DFT results

According to r²SCAN + SOC, electrons in Cu2CdGeSe3S in Cm (remark: The undoped crystal's own electrons and holes change the coefficient by 10 μV/K or more up to 10¹⁸ per cm³ at 600 K and up to 10¹⁹ at 900 K, and the second set's often at heavier doping and lower temperature too. Those values hang on the gap, and on giving electrons and holes the same relaxation time. r2SCAN usually makes a gap too narrow. HSE06 gives these bands a gap of 0.97 eV) has a maximum S²σ/τ at 300 K for abs(S) ≥ 100 μV/K of 0.94 ×10¹⁰ W/(m K² s) and a maximum S²σ/τ at 600 K for abs(S) ≥ 100 μV/K of 2.9 ×10¹⁰ W/(m K² s). According to HSE06 + SOC, holes in CuAu-I ordered InGaAs2 in P-4m2 has a maximum S²σ/τ at 300 K for abs(S) ≥ 100 μV/K of 5.6 ×10¹⁰ W/(m K² s) and a maximum S²σ/τ at 600 K for abs(S) ≥ 100 μV/K of 22 ×10¹⁰ W/(m K² s). According to HSE06 + SOC, electrons in Sr3Mg2Cu2Sb4 in P-3m1 has a maximum power factor divided by relaxation time at 300 K of 12 ×10¹⁰ W/(m K² s), a maximum power factor divided by relaxation time at 600 K of 39 ×10¹⁰ W/(m K² s) and a maximum power factor divided by relaxation time at 900 K of 68 ×10¹⁰ W/(m K² s). At the r²SCAN + SOC level, holes in K2SrCr2O8 in R-3m shows a maximum power factor divided by relaxation time at 300 K of 9.5 ×10¹⁰ W/(m K² s), a maximum power factor divided by relaxation time at 600 K of 19 ×10¹⁰ W/(m K² s) and a maximum power factor divided by relaxation time at 900 K of 22 ×10¹⁰ W/(m K² s). According to r²SCAN + SOC, electrons in monoclinic double perovskite Sr2ScNbO6 has a maximum power factor divided by relaxation time at 300 K of 28 ×10¹⁰ W/(m K² s), a maximum power factor divided by relaxation time at 600 K of 65 ×10¹⁰ W/(m K² s) and a maximum power factor divided by relaxation time at 900 K of 95 ×10¹⁰ W/(m K² s). According to HSE06 + SOC, electrons in Cu2InAlTe4 in I-42m has a maximum power factor divided by relaxation time at 300 K of 5.1 ×10¹⁰ W/(m K² s), a maximum power factor divided by relaxation time at 600 K of 15 ×10¹⁰ W/(m K² s) and a maximum power factor divided by relaxation time at 900 K of 29 ×10¹⁰ W/(m K² s). According to HSE06 + SOC, electrons in Ag2SiP2 in I-42d has a maximum power factor divided by relaxation time at 300 K of 3.4 ×10¹⁰ W/(m K² s), a maximum power factor divided by relaxation time at 600 K of 8.0 ×10¹⁰ W/(m K² s) and a maximum power factor divided by relaxation time at 900 K of 13 ×10¹⁰ W/(m K² s). At the HSE06 + SOC level, electrons in RhSi (rhodium silicide) in P2_1/c shows a maximum power factor divided by relaxation time at 300 K of 11 ×10¹⁰ W/(m K² s), a maximum power factor divided by relaxation time at 600 K of 27 ×10¹⁰ W/(m K² s) and a maximum power factor divided by relaxation time at 900 K of 41 ×10¹⁰ W/(m K² s). According to r²SCAN + SOC, holes in CeHf3O8 in P-1 has a maximum power factor divided by relaxation time at 300 K of 11 ×10¹⁰ W/(m K² s), a maximum power factor divided by relaxation time at 600 K of 13 ×10¹⁰ W/(m K² s) and a maximum power factor divided by relaxation time at 900 K of 15 ×10¹⁰ W/(m K² s). At the HSE06 + SOC level, electrons in CaZnAs in C2/m shows a maximum power factor divided by relaxation time at 300 K of 17 ×10¹⁰ W/(m K² s), a maximum power factor divided by relaxation time at 600 K of 46 ×10¹⁰ W/(m K² s) and a maximum power factor divided by relaxation time at 900 K of 78 ×10¹⁰ W/(m K² s). According to HSE06 + SOC, holes in proustite silver thioarsenite has a maximum power factor divided by relaxation time at 300 K of 3.3 ×10¹⁰ W/(m K² s), a maximum power factor divided by relaxation time at 600 K of 8.9 ×10¹⁰ W/(m K² s) and a maximum power factor divided by relaxation time at 900 K of 16 ×10¹⁰ W/(m K² s). According to HSE06 + SOC, holes in Ag2CdSiTeSe3 in Cm has a maximum power factor divided by relaxation time at 300 K of 19 ×10¹⁰ W/(m K² s), a maximum power factor divided by relaxation time at 600 K of 35 ×10¹⁰ W/(m K² s) and a maximum power factor divided by relaxation time at 900 K of 47 ×10¹⁰ W/(m K² s). At the HSE06 + SOC level, electrons in PbS2 in Pa-3 shows a maximum power factor divided by relaxation time at 300 K of 22 ×10¹⁰ W/(m K² s), a maximum power factor divided by relaxation time at 600 K of 41 ×10¹⁰ W/(m K² s) and a maximum power factor divided by relaxation time at 900 K of 47 ×10¹⁰ W/(m K² s). At the HSE06 + SOC level, holes in In2S in P31m shows a maximum power factor divided by relaxation time at 300 K of 14 ×10¹⁰ W/(m K² s), a maximum power factor divided by relaxation time at 600 K of 34 ×10¹⁰ W/(m K² s) and a maximum power factor divided by relaxation time at 900 K of 55 ×10¹⁰ W/(m K² s). At the HSE06 + SOC level, holes in Cd2TeSe in R3m shows a maximum power factor divided by relaxation time at 300 K of 3.6 ×10¹⁰ W/(m K² s), a maximum power factor divided by relaxation time at 600 K of 10 ×10¹⁰ W/(m K² s) and a maximum power factor divided by relaxation time at 900 K of 19 ×10¹⁰ W/(m K² s). At the r²SCAN + SOC level, holes in wurtzstannite CZTS (remark: The undoped crystal's own electrons and holes change the coefficient by 10 μV/K or more up to 10¹⁹ per cm³ at 600 K and up to 10²⁰ at 900 K, and the second set's often at heavier doping and lower temperature too. Those values, of which some even have their sign reversed, hang on the gap, and on giving electrons and holes the same relaxation time. r2SCAN usually makes a gap too narrow. HSE06 gives these bands a gap of 1.22 eV) shows a maximum power factor divided by relaxation time at 300 K of 9.1 ×10¹⁰ W/(m K² s), a maximum power factor divided by relaxation time at 600 K of 26 ×10¹⁰ W/(m K² s) and a maximum power factor divided by relaxation time at 900 K of 41 ×10¹⁰ W/(m K² s).